Simulation summary

## BaGaSi (P-6m2)
rev-vdW-DF2 results
net magnetization: 0.00 μB per atom

## LiSi2P5 (P21/m)
r2SCAN+rVV10 results
mean atomic volume: 20.0 Å3/atom

## La4Si3 (I-43d)
r2SCAN meta-GGA results
net magnetization: 0.00 μB per atom

## CaLa2Si2Te2 (P-3m1)
r2SCAN meta-GGA results
D_calc: 5.28 g/cc
formation energy with respect to competing phases: 24 meV/atom
cohesive energy Ec: 4.79 eV per atom
D(EF): 0.28 per eV per atom

## PrPtSb (F-43m)
r2SCAN meta-GGA results
remark: 4f moments left out
net magnetization: 0.00 μB per atom

## Fe3Rh2Ga (P-3m1)
r2SCAN+rVV10 results
site magnetic moment (max.): 3.18 Bohr magnetons
Js: 1.46 T
spin polarization ratio at the Fermi energy (absolute value): 36 %
energy gain of the FM state over the most stable alternative spin configuration: 49 meV per magnetic atom

## MgAl2GeSb4 (I-4)
r2SCAN+rVV10 results
formation energy from the elements: -0.15 eV per atom

## Ag2SiP2 (I-42d)
r2SCAN meta-GGA results
formation energy from the elements: -0.12 eV per atom